Computed values

1. B2PN in P-4m2: GFN1-xTB (tight binding) BP–BN mixing energy (F-43m endmembers as reference) 475.1 meV per atom